{"formula": "Ni3Si", "sg": "Pm-3m", "case": "antisite–interstitial pair (Si_Ni + Ni_i), most stable of the geometries considered", "xc": "PBEsol + dilute-defect thermodynamics", "remark": "not checked against measurements; uses lower magnetic states in which it wasn't relaxed", "effective (Arrhenius) formation energy at 300 °C (stoichiometric crystal) [eV]": 4.24, "effective (Arrhenius) formation energy at 300 °C (0.2 at.% excess Ni) [eV]": 5.13, "effective (Arrhenius) formation energy at 300 °C (0.2 at.% excess Si) [eV]": 3.36}
{"formula": "AlSc", "sg": "Pm-3m", "case": "point defect Al(Sc)", "xc": "r2SCAN + dilute-defect thermodynamics", "remark": "not checked against measurements", "effective (Arrhenius) formation energy at 300 °C (stoichiometric crystal) [eV]": 1.13, "effective (Arrhenius) formation energy at 300 °C (0.2 at.% excess Al) [eV]": 0.00, "effective (Arrhenius) formation energy at 300 °C (0.2 at.% excess Sc) [eV]": 1.95}
{"formula": "AlCu", "sg": "C2/m", "case": "point defect Al(Cu), Wyckoff multiplicity 2, site symmetry 2/m, β = 125°", "xc": "r2SCAN + dilute-defect thermodynamics", "remark": "not checked against measurements", "effective (Arrhenius) formation energy at 300 °C (stoichiometric crystal) [eV]": 0.47, "effective (Arrhenius) formation energy at 300 °C (0.2 at.% excess Al) [eV]": -0.05, "effective (Arrhenius) formation energy at 300 °C (0.2 at.% excess Cu) [eV]": 0.91}
{"formula": "PtAl2", "sg": "Fm-3m", "case": "Al vacancy", "xc": "r2SCAN + dilute-defect thermodynamics", "remark": "this method missed its lab check on diffusion in compounds", "effective (Arrhenius) formation energy at 300 °C (stoichiometric crystal) [eV]": 2.07, "effective (Arrhenius) formation energy at 300 °C (0.2 at.% excess Al) [eV]": 2.56, "effective (Arrhenius) formation energy at 300 °C (0.2 at.% excess Pt) [eV]": 1.82}
{"formula": "Mo5Si3", "sg": "I4/mcm", "case": "interstitial Si, Si-Si dumbbell on Si's site, oriented about ⟨001⟩", "xc": "r2SCAN + dilute-defect thermodynamics", "remark": "not checked against measurements", "effective (Arrhenius) formation energy at 300 °C (stoichiometric crystal) [eV]": 4.94, "effective (Arrhenius) formation energy at 300 °C (0.2 at.% excess Mo) [eV]": 5.65, "effective (Arrhenius) formation energy at 300 °C (0.2 at.% excess Si) [eV]": 3.88}
{"formula": "PtAl", "sg": "P213", "case": "Al vacancy", "xc": "RPBE + dilute-defect thermodynamics", "remark": "the same calculation in r2SCAN missed its lab check on diffusion in compounds", "effective (Arrhenius) formation energy at 300 °C (stoichiometric crystal) [eV]": 1.47, "effective (Arrhenius) formation energy at 300 °C (0.2 at.% excess Al) [eV]": 2.55, "effective (Arrhenius) formation energy at 300 °C (0.2 at.% excess Pt) [eV]": 0.77}
{"formula": "AlZr3", "sg": "Pm-3m", "case": "point defect v(Al)", "xc": "PBEsol + dilute-defect thermodynamics", "remark": "the same calculation in r2SCAN missed its lab check on diffusion in compounds", "effective (Arrhenius) formation energy at 300 °C (stoichiometric crystal) [eV]": 2.26, "effective (Arrhenius) formation energy at 300 °C (0.2 at.% excess Al) [eV]": 2.92, "effective (Arrhenius) formation energy at 300 °C (0.2 at.% excess Zr) [eV]": 1.60}
{"formula": "AlRh", "sg": "Pm-3m", "case": "point defect v(Al)", "xc": "PBEsol + dilute-defect thermodynamics", "remark": "the same calculation in r2SCAN missed its lab check on diffusion in compounds", "effective (Arrhenius) formation energy at 300 °C (stoichiometric crystal) [eV]": 0.93, "effective (Arrhenius) formation energy at 300 °C (0.2 at.% excess Al) [eV]": 1.87, "effective (Arrhenius) formation energy at 300 °C (0.2 at.% excess Rh) [eV]": -0.03}